Relaxed structures from a DFT study of interstitial Si in MgZnSe2 (P-4m2)

They can include metastable forms and reference structures, such as a clean host or a free molecule. Learned potentials proposed many of the starting structures, and made any amorphous part.

A periodic cell (Mg24Se48SiZn24), relaxed in r2SCAN+rVV10:
97
Lattice="0 8.1612 11.6317 8.1612 -12.2419 0 8.1612 12.2419 0" pbc="T T T"
Mg 12.299 -4.068 0.009
Mg 8.143 12.169 0.093
Se 11.931 -1.903 1.33
Se 8.128 -10.219 1.539
Se 8.199 -6.128 1.479
Se 4.132 -2.029 1.467
Se 8.089 -2.044 1.472
Se 4.064 2.038 1.497
Se 8.145 1.997 1.5
Se 12.196 2.134 1.453
Se 8.247 6.023 1.486
Se 4.115 6.109 1.495
Se 12.294 6.17 1.474
Se 8.308 10.021 1.569
Zn 14.211 2.369 2.824
Zn 6.183 5.84 2.768
Zn 10.225 -6.127 2.875
Zn 6.165 -5.983 2.86
Zn 6.116 -2.027 2.885
Zn 10.048 -2.028 2.901
Zn 6.101 1.949 2.877
Zn 2.035 2.038 2.896
Zn 10.183 2.041 2.88
Zn 10.286 6.084 2.886
Zn 10.362 10.16 2.943
Zn 13.481 -1.36 3.019
Si 7.184 9.818 3.759
Se 10.27 -4.071 4.243
Se 6.194 -4.019 4.292
Se 2.026 -0.007 4.256
Se 6.079 -0.032 4.297
Se 10.135 0.001 4.282
Se 6.14 3.941 4.283
Se 2.048 4.084 4.264
Se 10.233 4.06 4.276
Se 14.299 4.298 4.288
Se 10.351 8.099 4.286
Se 14.01 0.59 4.434
Se 6.293 7.661 4.392
Mg 8.012 12.023 5.595
Mg 8.238 -4.107 5.798
Mg 4.035 -0.015 5.813
Mg 8.107 0 5.83
Mg 4.085 4.068 5.792
Mg 8.19 4.091 5.804
Mg 12.268 4.086 5.813
Mg 4.164 8.146 5.757
Mg 12.346 8.126 5.844
Mg 8.333 8.208 5.837
Mg 8.17 16.279 5.801
Mg 12.063 0.114 5.955
Se 8.148 14.17 7.221
Se 8.188 -6.145 7.323
Se 8.184 -2.068 7.325
Se 4.075 2.03 7.317
Se 8.178 2.045 7.344
Se 4.091 6.124 7.312
Se 8.234 6.118 7.345
Se 4.099 10.192 7.296
Se 12.266 10.185 7.338
Se 12.205 2.13 7.446
Se 12.29 6.106 7.378
Se 8.155 10.214 7.391
Zn 10.152 14.277 8.63
Zn 6.149 -2.065 8.714
Zn 10.215 -2.086 8.709
Zn 6.122 2.033 8.69
Zn 2.057 6.121 8.704
Zn 6.161 6.117 8.661
Zn 10.238 6.102 8.739
Zn 14.338 6.108 8.735
Zn 6.12 10.2 8.727
Zn 10.213 10.235 8.695
Zn 6.184 14.282 8.679
Zn 10.171 2.075 8.796
Se 2.048 4.058 10.046
Se 10.166 8.193 10.037
Se 6.15 -0.011 10.073
Se 10.206 -0.033 10.082
Se 6.125 4.079 10.056
Se 1.997 8.133 10.13
Se 6.099 8.144 10.072
Se 14.319 8.143 10.128
Se 6.125 12.247 10.087
Se 10.215 12.27 10.056
Se 6.168 16.309 10.111
Se 10.225 4.102 10.166
Mg 12.197 8.307 11.508
Mg 8.176 -0.036 11.612
Mg 4.082 4.108 11.567
Mg 8.14 4.072 11.6
Mg 4.073 8.173 11.599
Mg 8.148 8.153 11.578
Mg 4.082 12.236 11.594
Mg 8.184 12.167 11.571
Mg 12.249 12.323 11.557
Mg 8.211 16.208 11.597

A periodic cell (Mg12Se24SiZn12), relaxed in r2SCAN+rVV10:
49
Lattice="-4.0806 -8.1612 -5.8158 4.0806 -8.1612 5.8158 -8.1612 4.0806 5.8158" pbc="T T T"
Zn -6.256 -5.993 -2.896
Zn -2.138 -5.8 -2.875
Se -6.184 -8.157 -1.687
Se -1.941 -12.527 -1.454
Se -6.322 -4.017 -1.451
Se -2.305 -7.786 -1.446
Se -2.117 -3.867 -1.445
Mg -4.065 -12.159 -0.063
Mg -0.143 -8.125 -0.06
Mg -4.223 -4.033 -0.015
Mg -0.036 -4.006 0.027
Mg -4.364 -8.028 0.069
Mg -8.441 -4.178 0.215
Se -7.557 -6.382 1.261
Se -4.068 -10.13 1.466
Se -0.058 -10.14 1.494
Se 0.064 -6.095 1.481
Se -4.246 -2.005 1.523
Se -0.245 -1.942 1.512
Se -0.097 -14.154 1.606
Se -3.913 -6.024 1.556
Se -8.249 -2.014 1.597
Si -10.453 -4.859 2.254
Zn -6.092 -10.207 2.849
Zn -2.068 -10.199 2.93
Zn 1.997 -10.113 2.876
Zn -9.389 -6.753 2.887
Zn -1.903 -6.104 2.921
Zn -2.242 -2.071 2.887
Zn -6.228 -2.004 2.947
Zn -5.865 -6.129 2.985
Se -6.162 -12.228 4.21
Se -6.065 -8.194 4.296
Se 2.077 -8.171 4.324
Se -2.004 -8.141 4.279
Se -6.211 -4.085 4.29
Se -2.055 -4.064 4.286
Se -6.198 0.063 4.287
Mg -4.086 -0.169 5.646
Mg -4.028 -8.214 5.813
Mg 0.02 -8.127 5.817
Mg -4.124 -4.141 5.772
Mg -8.088 -12.11 5.869
Mg -8.079 -8.137 5.859
Se -4.146 -6.156 7.298
Se -0.072 -6.048 7.28
Se -4.054 -2.105 7.279
Zn -2.104 -6.086 8.657
Zn -6.068 -2.201 8.657

A periodic cell (Mg12Se24SiZn12), relaxed in r2SCAN+rVV10 with forces of up to 0.10 eV/Å left:
49
Lattice="-4.0806 -8.1612 -5.8158 4.0806 -8.1612 5.8158 -8.1612 4.0806 5.8158" pbc="T T T"
Mg -4.089 -8.141 -5.725
Zn -2.071 -10.264 -2.921
Zn -2.007 -6.183 -2.86
Zn -6.066 -6.29 -2.816
Se -2.1 -12.313 -1.602
Se -6.244 -4.182 -1.564
Se -6.126 -8.285 -1.466
Se -2.039 -8.254 -1.475
Se -2.021 -4.12 -1.506
Mg -4.124 -4.137 -0.072
Mg -8.23 -4.128 0.043
Mg 0.01 -4.097 0.02
Mg -4.084 -8.306 0.059
Mg -0.333 -12.134 0.26
Se 0.571 -10.013 1.438
Se -4.608 -10.385 1.481
Se -8.19 -6.184 1.529
Se -4.169 -6.197 1.483
Se -0.109 -6.15 1.5
Se -8.155 -2.082 1.538
Se -4.073 -2.115 1.47
Se -0.026 -2.06 1.53
Se 0.028 -14.29 1.618
Si -2.431 -11.198 2.061
Zn -2.152 -5.985 2.847
Zn -1.371 -9.376 2.858
Zn -6.177 -6.23 2.942
Zn 1.901 -6.194 2.89
Zn -6.082 -2.059 2.864
Zn -2.058 -2.086 2.901
Zn -6.445 -10.215 3.106
Se -6.041 -4.107 4.191
Se -2.064 -4.069 4.285
Se -6.113 -0.07 4.312
Se -6.178 -12.305 4.356
Se -6.319 -8.185 4.432
Se 2.068 -8.164 4.36
Se -2.006 -7.819 4.49
Mg -8.051 -4.02 5.699
Mg -4.176 -8.213 5.817
Mg 0.008 -4.237 5.805
Mg -4.082 -4.148 5.834
Mg 0.061 -8.171 5.906
Mg -4.098 -0.083 5.853
Se -3.889 -6.181 7.357
Se 0.081 -6.199 7.442
Se -4.245 -2.123 7.357
Zn -1.936 -6.181 8.784
Zn -5.793 -6.122 8.842

A periodic cell (Mg24Se48SiZn24, charge -2), relaxed in r2SCAN+rVV10 with forces of up to 0.16 eV/Å left:
97
Lattice="0 8.1612 11.6317 8.1612 -12.2419 0 8.1612 12.2419 0" pbc="T T T"
Mg 4.125 -0.031 0.02
Mg 8.183 0.112 0.005
Mg 12.219 0.113 0.015
Mg 12.267 4.182 0.044
Mg 4.125 -4.189 0.073
Se 8.283 -6.065 1.275
Se 4.342 6.18 1.291
Se 8.103 -10.23 1.45
Se 4.158 -2.083 1.526
Se 8.186 -1.935 1.486
Se 12.275 -1.937 1.503
Se 4.074 2.028 1.518
Se 8.236 6.111 1.532
Se 8.189 10.17 1.516
Se 8.153 2.116 1.569
Se 12.233 2.116 1.555
Se 12.428 6.084 1.602
Zn 10.463 -6.032 2.527
Zn 1.978 1.726 2.753
Zn 10.371 6.092 2.803
Zn 6.199 -2.105 2.946
Zn 10.215 -1.763 2.869
Zn 6.095 2.062 2.949
Zn 14.285 2.054 2.941
Zn 10.207 2.186 2.94
Zn 6.201 6.11 2.903
Zn 10.264 10.013 2.874
Zn 6.145 10.197 2.91
Zn 7.668 -6.293 3.667
Se 10.267 -3.73 4.196
Se 6.298 -4.159 4.27
Se 6.137 -0.004 4.294
Se 10.22 0.18 4.329
Se 14.297 4.042 4.338
Se 5.997 4.11 4.324
Se 10.172 4.162 4.347
Se 6.135 8.149 4.281
Se 10.271 8.057 4.305
Se 10.227 12.001 4.253
Se 6.157 12.237 4.298
Si 1.782 5.576 4.649
Se 1.856 3.117 4.676
Mg 12.392 8.147 5.742
Mg 8.345 -4.23 5.802
Mg 8.172 -0.025 5.836
Mg 12.275 0.003 5.829
Mg 4.075 0.068 5.806
Mg 8.081 4.105 5.814
Mg 12.255 4.114 5.822
Mg 3.858 4.244 5.818
Mg 4.02 8.077 5.752
Mg 8.199 8.181 5.784
Mg 8.223 12.341 5.802
Mg 16.226 4.101 6.025
Se 8.212 -2.097 7.32
Se 8.155 2.052 7.335
Se 8.156 6.155 7.338
Se 4.117 10.166 7.303
Se 8.197 10.235 7.296
Se 12.28 10.209 7.281
Se 4.113 2.108 7.356
Se 12.259 2.056 7.356
Se 12.272 6.16 7.352
Se 4.148 6.188 7.468
Se 8.121 14.246 7.504
Se 8.108 -6.088 7.576
Zn 10.245 -2.052 8.694
Zn 6.157 -2.013 8.667
Zn 6.122 2.061 8.743
Zn 10.204 2.061 8.701
Zn 10.212 6.17 8.68
Zn 6.153 10.206 8.671
Zn 10.243 10.223 8.672
Zn 2.076 6.119 8.791
Zn 6.161 6.165 8.793
Zn 14.235 6.183 8.846
Zn 6.085 14.265 8.817
Zn 10.249 14.279 8.751
Se 6.113 -0.003 10.079
Se 10.221 -0.003 10.06
Se 6.126 4.106 10.111
Se 10.214 4.133 10.053
Se 14.284 4.104 10.141
Se 6.16 8.223 10.13
Se 10.207 8.203 10.086
Se 14.24 8.253 10.143
Se 6.133 12.187 10.122
Se 10.249 12.217 10.111
Se 2.093 4.068 10.153
Se 2.074 8.188 10.151
Mg 8.166 -0.011 11.565
Mg 8.174 4.195 11.579
Mg 12.233 4.21 11.587
Mg 16.309 8.121 11.6
Mg 4.076 12.204 11.594
Mg 8.193 12.267 11.613
Mg 8.183 16.295 11.627

A periodic cell (Mg12Se24SiZn12, charge -2), relaxed in r2SCAN+rVV10:
49
Lattice="-4.0806 -8.1612 -5.8158 4.0806 -8.1612 5.8158 -8.1612 4.0806 5.8158" pbc="T T T"
Zn -2.166 -10.421 -3.084
Zn -4.576 -6.172 -2.162
Se -6.027 -4.147 -1.609
Se -2.147 -12.301 -1.505
Se -6.126 -8.123 -1.524
Se -2.19 -3.531 -1.426
Se -2.275 -8.886 -1.276
Si -2.315 -6.245 -1.219
Mg -8.127 -4.195 -0.227
Mg -0.24 -4.305 -0.106
Mg -0.061 -0.132 -0.069
Mg -0.129 -12.132 -0.003
Mg -0.337 -7.894 -0.049
Mg -4.107 -4.122 0.078
Mg -4.19 -8.085 0.151
Se 0.023 -14.311 1.231
Se -7.956 -2.071 1.171
Se -0.088 -10.05 1.443
Se -0.094 -2.171 1.43
Se -8.239 -6.12 1.458
Se -4.168 -10.197 1.647
Se -4.096 -2.022 1.58
Se 0.006 -6.078 1.691
Se -4.226 -6.062 1.771
Zn -10.01 -2.113 2.373
Zn 1.924 -9.983 2.749
Zn -6.221 -10.217 2.928
Zn -2.039 -10.222 2.922
Zn -6.146 -2.002 2.874
Zn -2.03 -1.99 2.929
Zn -2.073 -6.062 2.986
Zn 2.055 -6.107 2.974
Zn -6.301 -6.043 3.006
Se -6.195 -12.306 4.225
Se -6.267 -8.139 4.284
Se -2.045 -8.148 4.279
Se 1.976 -8.101 4.285
Se -6.354 -3.975 4.333
Se -2.113 -4.012 4.346
Se -6.277 0.014 4.257
Mg -4.146 -8.089 5.674
Mg -4.15 0.021 5.702
Mg -4.225 -4.02 5.757
Mg -0.044 -8.107 5.877
Mg -0.085 -4.096 5.912
Se -4.181 -6.085 7.237
Se -4.146 -1.994 7.3
Se -0.002 -6.121 7.386
Zn -2.076 -6.146 8.56

A periodic cell (Mg24Se48SiZn24, charge -2), relaxed in r2SCAN+rVV10:
97
Lattice="0 8.1612 11.6317 8.1612 -12.2419 0 8.1612 12.2419 0" pbc="T T T"
Mg 0.034 -0.037 0.009
Mg 12.275 -0.041 0.013
Mg 12.211 4.095 0.004
Mg 12.323 -4.163 0.07
Mg 4.072 4.133 0.15
Se 8.205 -10.2 1.516
Se 8.213 -6.092 1.531
Se 4.131 -2.029 1.476
Se 8.195 -2.034 1.468
Se 12.261 2.038 1.518
Se 8.217 2.118 1.521
Se 12.262 6.145 1.53
Se 8.22 10.128 1.489
Se 12.262 -2.058 1.575
Se 4.082 2.022 1.633
Se 8.262 6.152 1.704
Se 4.06 6.141 1.757
Zn 10.247 10.183 2.843
Zn 6.159 -6.077 2.869
Zn 6.169 -2.028 2.866
Zn 10.204 -2.013 2.889
Zn 6.19 2.037 2.91
Zn 10.219 2.054 2.912
Zn 14.317 2.052 2.875
Zn 6.189 10.17 2.871
Zn 10.176 -6.087 3.02
Zn 2.047 2.007 2.954
Zn 6.176 6.11 2.999
Zn 10.287 6.134 3.004
Se 14.326 -0.014 4.23
Se 14.32 4.12 4.235
Se 6.147 -4.05 4.28
Se 10.167 -4.019 4.333
Se 2.103 -0.065 4.27
Se 6.181 -0.02 4.282
Se 10.178 0.003 4.272
Se 2.068 4.077 4.309
Se 6.184 4.052 4.343
Se 10.231 4.078 4.315
Se 6.163 8.18 4.347
Se 10.263 8.208 4.318
Mg 12.256 -0.064 5.71
Mg 8.205 12.158 5.723
Mg 8.182 -8.058 5.757
Mg 4.134 0.017 5.795
Mg 4.115 4.046 5.815
Mg 12.287 4.155 5.767
Mg 4.075 8.104 5.794
Mg 8.222 8.123 5.835
Mg 12.281 8.258 5.828
Mg 8.154 -3.994 5.852
Mg 8.183 0.103 5.873
Mg 8.216 3.97 5.893
Se 12.364 2.031 7.065
Se 8.472 14.288 7.052
Se 8.189 -6.058 7.328
Se 4.174 2.023 7.346
Se 4.1 6.078 7.342
Se 8.229 6.08 7.343
Se 12.261 6.198 7.294
Se 4.056 10.157 7.272
Se 8.189 10.183 7.329
Se 8.184 -1.974 7.373
Se 8.357 2.02 7.424
Se 12.261 10.271 7.383
Zn 6.404 14.218 8.224
Zn 6.298 2.027 8.628
Zn 6.095 9.937 8.592
Zn 6.175 5.967 8.699
Zn 2.06 6.109 8.744
Zn 14.285 6.391 8.66
Zn 10.302 14.27 8.707
Zn 10.242 -1.998 8.757
Zn 6.155 -1.883 8.755
Zn 10.27 6.072 8.759
Zn 10.204 10.232 8.765
Zn 11.805 1.976 9.488
Se 10.285 0.014 10.128
Se 6.166 3.997 10.119
Se 10.34 4.026 10.09
Se 6.157 7.965 10.07
Se 2.079 8.161 10.105
Se 10.233 8.163 10.107
Se 14.315 8.348 10.125
Se 10.132 12.279 10.138
Se 10.177 16.292 10.104
Se 6.135 0.09 10.165
Se 14.263 4.612 10.228
Se 6.025 11.46 10.418
Si 5.95 14.07 10.444
Mg 8.238 0.028 11.617
Mg 4.091 4.081 11.595
Mg 8.277 4.068 11.563
Mg 4.141 8.233 11.617
Mg 8.173 8.231 11.623
Mg 7.998 12.439 11.622
Mg 8.056 16.151 11.587

A periodic cell (Mg12Se24SiZn12, charge -2), relaxed in r2SCAN+rVV10:
49
Lattice="-4.0806 -8.1612 -5.8158 4.0806 -8.1612 5.8158 -8.1612 4.0806 5.8158" pbc="T T T"
Zn -4.59 -6.023 -2.157
Se -2.169 -8.595 -1.633
Se -6.086 -4.085 -1.588
Se -6.052 -8.087 -1.522
Se -2.103 -12.333 -1.449
Si -2.352 -5.713 -1.172
Se -2.269 -3.24 -1.216
Mg -8.164 -4.26 -0.179
Mg -0.325 -7.914 -0.092
Mg -0.272 -4.302 -0.054
Mg -4.028 -8.016 0.04
Mg -0.073 -12.274 0.053
Mg -4.224 -4.087 0.183
Se 0.044 -14.46 1.271
Se -7.986 -2.194 1.284
Se -0.14 -10.099 1.379
Se -4.119 -10.153 1.541
Se -8.194 -6.213 1.469
Se -0.042 -2.224 1.488
Se 0.008 -6.136 1.694
Se -4.113 -2.001 1.697
Se -4.222 -6.106 1.798
Zn -10.035 -2.292 2.521
Zn 1.871 -9.975 2.691
Zn -10.258 -6.429 2.79
Zn -6.164 -10.23 2.88
Zn -2.063 -10.189 2.912
Zn -6.281 -6.127 3.043
Zn -2.071 -6.08 3.004
Zn -6.171 -2.03 2.966
Zn -1.983 -1.982 2.966
Se -6.182 -12.321 4.2
Se -6.227 -8.221 4.321
Se -2.047 -8.169 4.321
Se 1.979 -8.085 4.264
Se -6.294 0 4.322
Se -6.311 -4.045 4.371
Se -2.089 -4.031 4.368
Mg -4.094 -0.028 5.68
Mg -8.219 3.845 5.722
Mg -4.132 -8.216 5.756
Mg -4.191 -4.097 5.793
Mg -0.018 -8.154 5.895
Mg -0.069 -4.14 5.93
Se -4.191 -6.17 7.271
Se -4.115 -2.034 7.287
Se -0.003 -6.155 7.402
Zn -2.071 -6.196 8.588
Zn -6.083 -2.016 8.761

A periodic cell (Mg24Se48SiZn24, charge -2), relaxed in r2SCAN+rVV10 with forces of up to 0.11 eV/Å left:
97
Lattice="0 8.1612 11.6317 8.1612 -12.2419 0 8.1612 12.2419 0" pbc="T T T"
Mg 12.284 -0.086 0.021
Mg 8.178 0.034 0.001
Mg 12.259 4.069 0.017
Mg 4.253 4.222 0.013
Mg 7.978 7.991 0
Mg 8.168 12.192 0.008
Mg 12.143 -4.127 0.196
Se 8.212 -10.201 1.496
Se 8.198 -6.116 1.55
Se 4.101 -2.047 1.486
Se 8.16 -2.041 1.506
Se 12.264 2.01 1.52
Se 4.135 2.088 1.517
Se 8.188 2.106 1.483
Se 12.25 6.118 1.544
Se 8.21 10.129 1.524
Se 12.181 -2.031 1.676
Se 8.24 6.09 1.685
Se 4.018 6.095 1.78
Zn 6.145 -6.102 2.888
Zn 6.13 -2.03 2.885
Zn 2.092 2.03 2.878
Zn 6.173 2.034 2.894
Zn 10.204 2.045 2.886
Zn 14.325 2.038 2.875
Zn 6.163 10.169 2.885
Zn 10.232 10.173 2.873
Zn 10.13 -2.016 2.977
Zn 6.153 6.094 2.986
Zn 10.264 6.083 3.001
Zn 10.15 -6.151 3.059
Se 2.12 -0.035 4.234
Se 6.165 12.219 4.245
Se 6.132 -4.063 4.293
Se 6.162 -0.009 4.285
Se 10.133 0.026 4.298
Se 2.035 4.015 4.348
Se 6.164 4.035 4.342
Se 10.226 4.037 4.332
Se 14.304 4.09 4.255
Se 6.142 8.159 4.337
Se 10.249 8.167 4.304
Se 10.137 -4.065 4.359
Mg 12.235 -0.127 5.702
Mg 8.227 12.111 5.71
Mg 4.118 0.018 5.804
Mg 4.102 4.023 5.83
Mg 12.28 4.052 5.803
Mg 16.306 4.069 5.814
Mg 4.059 8.067 5.798
Mg 8.207 8.081 5.81
Mg 12.26 8.219 5.827
Mg 8.131 -4.026 5.884
Mg 8.152 0.115 5.904
Mg 8.194 3.955 5.898
Se 12.363 1.922 7.103
Se 8.42 14.177 7.132
Se 8.146 -6.12 7.334
Se 8.181 6.067 7.349
Se 12.211 6.142 7.281
Se 4.079 10.109 7.279
Se 8.222 10.123 7.305
Se 8.203 -1.978 7.378
Se 4.157 2.014 7.375
Se 4.064 6.054 7.364
Se 12.277 10.251 7.368
Se 8.348 2.028 7.454
Zn 6.366 14.096 8.351
Zn 6.284 2.044 8.648
Zn 14.237 6.41 8.612
Zn 6.131 9.918 8.613
Zn 6.137 5.99 8.723
Zn 10.281 14.264 8.736
Zn 10.273 -1.968 8.761
Zn 6.168 -1.856 8.752
Zn 2.016 6.1 8.762
Zn 10.219 6.109 8.758
Zn 10.223 10.219 8.753
Zn 11.758 2.17 9.494
Se 6.15 11.824 10.028
Se 10.365 0.067 10.116
Se 6.1 4.013 10.138
Se 10.23 4.101 10.128
Se 6.142 7.992 10.106
Se 2.054 8.167 10.106
Se 10.236 8.168 10.121
Se 14.3 8.378 10.108
Se 10.195 12.253 10.144
Se 10.099 16.288 10.128
Se 6.175 0.099 10.178
Se 14.121 4.981 10.51
Si 5.884 14.753 10.475
Mg 8.304 0.032 11.6
Mg 4.023 4.058 11.612
Mg 8.183 4.063 11.611
Mg 4.104 8.203 11.628
Mg 8.042 12.392 11.57

A periodic cell (Mg24Se48SiZn24, charge -1, atomic moments summing to 0.5 μB), relaxed in r2SCAN+rVV10:
97
Lattice="0 8.1612 11.6317 8.1612 -12.2419 0 8.1612 12.2419 0" pbc="T T T"
Mg 12.256 -4.122 0.013
Mg 4.106 0.074 0.047
Mg 4.099 3.966 0.069
Se 12.554 2.124 1.28
Se 8.371 2.114 1.373
Se 8.263 -10.222 1.491
Se 8.179 -6.157 1.501
Se 8.113 -2.071 1.495
Se 12.221 -2.07 1.539
Se 4.06 -2.004 1.532
Se 4.126 6.072 1.522
Se 8.172 6.208 1.489
Se 12.266 6.206 1.488
Se 8.14 10.232 1.53
Se 4.266 2.008 1.598
Zn 10.607 2.346 2.596
Zn 10.145 -2.37 2.795
Zn 2.203 2.005 2.79
Zn 10.214 6.402 2.846
Zn 10.237 -6.29 2.875
Zn 6.139 -6.133 2.882
Zn 6.093 -2.08 2.925
Zn 14.42 2.039 2.878
Zn 6.171 6.063 2.92
Zn 6.113 10.194 2.93
Zn 10.191 10.312 2.907
Zn 7.399 1.875 3.642
Se 10.275 4.426 4.193
Se 10.201 -4.313 4.293
Se 6.139 -4.117 4.299
Se 6.053 -0.1 4.349
Se 14.186 0.02 4.276
Se 1.982 0.057 4.3
Se 2.088 3.978 4.285
Se 6.247 4.02 4.29
Se 14.315 4.065 4.261
Se 6.125 8.138 4.287
Se 10.208 8.329 4.318
Si 9.71 1.4 4.462
Se 9.992 -0.922 4.757
Mg 12.235 4.088 5.745
Mg 8.176 -4.074 5.834
Mg 4.011 0.008 5.827
Mg 12.127 0.01 5.814
Mg 8.305 3.988 5.783
Mg 0.035 4.07 5.783
Mg 4.173 4.052 5.76
Mg 8.162 8.131 5.824
Mg 4.08 8.166 5.819
Mg 12.256 8.166 5.821
Mg 8.084 12.236 5.796
Mg 7.92 -0.103 6.076
Se 8.184 -6.147 7.327
Se 4.08 2.054 7.338
Se 12.219 2.065 7.324
Se 4.115 6.098 7.311
Se 8.2 6.068 7.319
Se 12.273 6.106 7.317
Se 8.155 10.196 7.328
Se 8.13 14.282 7.317
Se 4.11 10.191 7.375
Se 12.242 10.2 7.357
Se 8.092 -2.17 7.533
Se 8.133 2.043 7.481
Zn 2.076 6.122 8.694
Zn 6.155 6.133 8.694
Zn 10.228 6.098 8.697
Zn 14.303 6.099 8.694
Zn 6.135 10.185 8.748
Zn 10.195 10.206 8.706
Zn 6.092 14.273 8.705
Zn 10.18 14.304 8.679
Zn 6.046 -2.106 8.834
Zn 10.231 -2.074 8.763
Zn 10.219 2.013 8.771
Zn 6.085 2.087 8.772
Se 6.141 0.017 10.087
Se 10.241 -0.029 10.132
Se 2.026 4.091 10.081
Se 6.096 4.126 10.121
Se 10.218 4.077 10.122
Se 14.27 4.076 10.086
Se 2.085 8.117 10.122
Se 6.133 8.141 10.113
Se 10.21 8.142 10.071
Se 6.092 12.25 10.089
Se 10.192 12.274 10.056
Se 14.275 8.074 10.152
Mg 12.251 12.382 11.534
Mg 8.172 -0.027 11.607
Mg 8.148 4.047 11.607
Mg 4.055 4.161 11.613
Mg 12.215 8.115 11.62
Mg 0.029 8.157 11.607
Mg 8.186 8.169 11.621
Mg 8.144 12.333 11.584
Mg 8.145 16.386 11.597

A periodic cell (Mg12Se24SiZn12, charge -1, atomic moments summing to 0.4 μB), relaxed in r2SCAN+rVV10:
49
Lattice="-4.0806 -8.1612 -5.8158 4.0806 -8.1612 5.8158 -8.1612 4.0806 5.8158" pbc="T T T"
Zn -6.27 -6.295 -3.065
Zn -2.334 -6.062 -2.742
Se -6.143 -4.232 -1.827
Se -1.954 -12.233 -1.537
Se -6.077 -8.152 -1.463
Se -1.992 -8.137 -1.475
Se -2.205 -4.036 -1.408
Mg -8.086 -4.073 -0.197
Mg -3.986 -12.291 -0.001
Mg -4.037 -8.088 0.036
Mg -0.069 -4.046 0.012
Mg -8.072 -8.1 0.121
Mg -4.444 -3.873 0.073
Si -6.708 -2.175 1.137
Se -9.082 -2.067 1.126
Se -0.162 -14.36 1.462
Se -4.087 -10.2 1.45
Se 0.028 -10.228 1.463
Se 0.062 -6.092 1.505
Se -8.054 -5.986 1.521
Se -4.047 -6 1.476
Se 0.186 -2.022 1.544
Se -3.678 -2.003 1.644
Zn -2.042 -10.25 2.808
Zn -1.997 -6.069 2.829
Zn -6.089 -10.186 2.889
Zn 2.012 -10.243 2.916
Zn -10.049 -6.08 2.918
Zn -6.034 -5.985 2.898
Zn -1.734 -2.04 3.027
Zn -5.82 -1.859 3.19
Se -6.122 -12.291 4.146
Se -2.018 -8.157 4.116
Se -6.091 -8.081 4.166
Se 2.035 -8.188 4.277
Se -1.948 -4.117 4.326
Se -5.984 -4.046 4.401
Se -6.062 0.151 4.497
Mg -4.037 -8.199 5.698
Mg -0.074 -8.321 5.785
Mg -8.056 -8.221 5.795
Mg -8.076 -4.062 5.82
Mg -3.966 -4.141 5.899
Se -0.119 -6.232 7.223
Se -4.115 -6.242 7.339
Se -4.054 -2.049 7.348
Zn -2.076 -6.19 8.675
Zn -6.085 -2.055 8.74
Mg -4.022 -4.121 11.568

A periodic cell (Mg24Se48SiZn24, charge -1, atomic moments summing to 0.4 μB), relaxed in r2SCAN+rVV10:
97
Lattice="0 8.1612 11.6317 8.1612 -12.2419 0 8.1612 12.2419 0" pbc="T T T"
Mg 8.181 -8.208 0.046
Mg 8.255 -4.101 0.008
Mg 12.191 -0.001 0.007
Mg 12.231 4.045 0.032
Mg 8.14 4.054 0.014
Mg 12.24 -4.011 0.069
Mg 4.067 4.063 0.054
Se 3.986 -2.098 1.434
Se 8.116 -10.25 1.545
Se 8.128 -6.133 1.512
Se 8.23 -2.069 1.464
Se 4.022 2.006 1.527
Se 8.142 2.014 1.508
Se 4.058 6.149 1.517
Se 8.146 6.125 1.49
Se 12.196 6.084 1.544
Se 8.053 10.183 1.485
Se 12.18 -1.99 1.597
Se 12.175 2.012 1.566
Zn 6.111 -2.176 2.68
Zn 10.112 10.143 2.817
Zn 6.092 -6.165 2.909
Zn 10.161 -6.085 2.885
Zn 1.994 2.002 2.931
Zn 6.087 1.982 2.875
Zn 14.232 2.004 2.923
Zn 6.116 6.119 2.881
Zn 10.152 6.085 2.925
Zn 6.07 10.208 2.943
Zn 10.133 -1.957 3.004
Zn 10.136 1.997 2.962
Se 6.09 -0.182 4.008
Se 6.081 -4.104 4.235
Se 2 4.121 4.218
Se 6.123 4.07 4.214
Se 10.127 12.132 4.196
Se 10.162 -4.065 4.303
Se 14.226 -0.013 4.332
Se 10.122 4.067 4.31
Se 14.253 4.054 4.29
Se 6.085 8.145 4.294
Se 10.154 8.146 4.268
Se 9.992 0.031 4.418
Mg 4.118 -0.103 5.612
Mg 8.098 -4.031 5.797
Mg 12.127 -0.017 5.806
Mg 4.077 4.028 5.75
Mg 12.188 4.068 5.797
Mg 4.041 8.121 5.828
Mg 8.125 8.158 5.814
Mg 12.207 8.176 5.778
Mg 8.15 12.265 5.822
Mg 8.156 16.309 5.808
Mg 7.756 0.174 5.926
Mg 8.076 4.008 5.886
Se 3.055 1.943 6.85
Si 5.406 1.795 6.944
Se 8.116 -6.102 7.304
Se 8.083 -1.983 7.322
Se 12.273 2.027 7.301
Se 4.061 6.053 7.332
Se 8.114 6.115 7.338
Se 12.207 6.129 7.296
Se 4.031 10.182 7.335
Se 8.125 10.21 7.334
Se 12.214 10.21 7.313
Se 7.925 14.291 7.365
Se 8.419 2.09 7.492
Zn 6.079 -1.989 8.737
Zn 10.13 -2.019 8.692
Zn 1.997 6.122 8.679
Zn 6.088 6.129 8.732
Zn 10.175 6.125 8.692
Zn 14.234 6.14 8.691
Zn 6.078 10.229 8.709
Zn 10.181 10.206 8.687
Zn 10.391 2.032 8.806
Zn 6.009 14.299 8.804
Zn 9.896 14.26 8.845
Zn 6.283 2.195 8.991
Se 10.219 -0.029 10.146
Se 10.272 4.112 10.116
Se 14.23 4.119 10.114
Se 1.977 8.16 10.068
Se 6.074 8.188 10.094
Se 10.174 8.165 10.077
Se 14.217 8.171 10.089
Se 6.085 12.241 10.137
Se 10.181 12.211 10.133
Se 10.154 16.331 10.094
Se 6.137 -0.014 10.208
Se 6.149 4.225 10.284
Mg 4.019 4.009 11.622
Mg 4.016 8.147 11.6
Mg 8.129 8.149 11.602
Mg 16.262 8.151 11.604
Mg 8.12 16.325 11.607
